Computed values

Within r2SCAN, Ni3O4 [Fd-3m] is found to have a bulk modulus of 210 GPa.
NbRhP [Pnma] was studied in r2SCAN, where its bulk modulus equals 246 GPa.
Within r2SCAN, Ca2LaTaO6 [Pc] is found to have a bulk modulus of 140 GPa.
GeSCl2 [Pnna] was studied in r2SCAN+rVV10, where its bulk modulus equals 7 GPa.